Crystal	Space group	System	Method	Remark	Result
PF₃ adlayer on the Si-terminated Mo₅Si₃(110) surface	-	slab cell with a surface area of 1.01 nm²	rev-vdW-DF2	at best metastable in rev-vdW-DF2; a forced packing, past saturation	work function Φ at 6.0 nm⁻² 5.45 eV; average QTAIM (Bader) charge per adsorbate at 6.0 nm⁻² -0.20 e
gaseous CuC6H15SSi, the monomer of Cu4(C6H15SSi)4 (C6H15SSi has SMILES CC(C)(C)[Si](C)(C)[S-])	-	from the crystal with space group P-1, 2 formula units per primitive cell	rev-vdW-DF2	-	μ 4.34 D
the gas-phase reaction Sn(NEtMe)4 + H2S → Sn(NEtMe)3(SH) + HNEtMe	-	-	transition-state theory on PBE0-D3(BJ)	not checked against measurements; the reactants first form a complex; the barrier from the reactants' complex may be much higher	base-10 logarithm of the per-molecule reaction rate in s⁻¹ at 200 °C and p(co-reactant) = 100 Pa 3.8; base-10 logarithm of the per-molecule reaction rate in s⁻¹ at 300 °C and p(co-reactant) = 100 Pa 3.4; base-10 logarithm of the per-molecule reaction rate in s⁻¹ at 400 °C and p(co-reactant) = 100 Pa 3.2
short-circuited TaC(111)/Hf₀.₅Zr₀.₅O₂(001)/TaC(111) capacitor with a polar Pca2_1 film and C-terminated electrodes	-	8 cation planes thick, ordered alloy, rock-salt TaC strained to fit the film, single domain, polarization counted from cubic fluorite	RPBE on r2SCAN+rVV10 geometries	the same calculation in HSE06 missed its lab check; an electrode reconstructed; an interface reacted	n-type Schottky barrier with polarisation pointing away from the interface 1.97 eV; electron Schottky barrier height with polarization pointing toward the interface 2.16 eV; p-type Schottky barrier with polarisation pointing away from the interface 2.24 eV; p-type Schottky barrier with polarisation pointing towards the interface 2.05 eV
SiC	No. 186	1/3[1̄100](0001) slip, 4H glide set, stretched 3% along the plane normal, with the work term of the constant normal stress included	PBEsol on r2SCAN geometries	not checked against measurements	unstable stacking fault energy γ_usf with relaxation only normal to the slip plane 2798 mJ/m²; generalized stacking fault energy (GSFE) at the end of the slip path, relaxed only normal to the fault plane 16.6 mJ/m²
elementary step Al(CH₃)I* + * → Al(CH₃)* + I* on Al₃Ti(110) with Al termination	-	-	rev-vdW-DF2	this method puts whole depositions too far uphill	reaction energy E_rxn, non-interacting separate adsorbates 0.11 eV
NiAl	Pm-3m	Fe migration by the vacancy mechanism, on Al's site, paired with a vacancy of Al	DFT (r2SCAN)	not checked against measurements; activation energies built on it missed their lab check	migration energy for three-dimensional diffusion 2.22 eV; highest transition-state energy among the impurity hops, referenced to the ground-state impurity–vacancy complex 2.22 eV
stepped Si(001)-2x1:H surface, SB steps, no rebonding at the edge	-	reaction BH3(g) + H* → BH2* + H2(g) (exchange with a surface group; the two bonds swap partners) at a surface Si atom at a step's edge, in-plane supercell area 4.73 nm²	ωB97M-V//r2SCAN+rVV10 with a CCSD(T) cluster correction	not checked against measurements; a higher saddle may lie on the way; the saddle covers only a later part of the step	activation energy from the adsorbed state 0.80 eV; E_TS relative to separated reactants 0.19 eV; barrier for the back reaction of the adsorbed products 0.14 eV
tetragonal (P42/nmc) phase of ZrO₂ doped with Mn on 9.38% of cation sites, with 4.69% of the O sites vacant for charge compensation	-	cell and ions relaxed to zero stress, single Zr₂₉Mn₃O₆₁ SQS cell	r2SCAN+rVV10	an electronic state is unsure	average Z*_Born(Mn) 2.52 e; average Z*_Born(Zr) 5.38 e; average Z*_Born(O) -2.68 e
N₂H₄* + Br* → NH₂NH* + HBr* over Mo(110) at an Br precoverage of 3.6 per nm²	-	slab cell with a surface area of 1.12 nm²	harmonic transition-state theory on RPBE//rev-vdW-DF2	-	lg(k_f/s⁻¹) at 200 °C, site-normalised, unit coverages -5.8; lg(k_f/s⁻¹) at 300 °C, site-normalised, unit coverages -2.4; lg(k_f/s⁻¹) at 400 °C, site-normalised, unit coverages 0.1; lg(k_rev/s⁻¹) at 300 °C, site-normalised, unit coverages 8.0
elementary step SiH₂OCH₃* + * → SiHOCH₃* + H* on TaSi₂(101̄2) with Si termination	-	-	rev-vdW-DF2	the surface itself rearranges	TS Si···H distance (bond cleavage) 2.32 angstrom; ν_imag of the transition state (magnitude, slab frozen) 576 cm^-1; net Bader charge of the adsorbate at the transition state -0.96 e; ZPE correction to the forward barrier -0.09 eV
CCO* → CO* + C* on Ir(211)	-	-	harmonic transition-state theory on rev-vdW-DF2	this method missed its lab check on barriers	log10 of the forward rate coefficient in s⁻¹ at 200 °C 9.6; log10 of the forward rate coefficient in s⁻¹ at 300 °C 10.2; log10 of the forward rate coefficient in s⁻¹ at 400 °C 10.7; lg(k_rev/s⁻¹) at 300 °C, site-normalised, unit coverages 0.4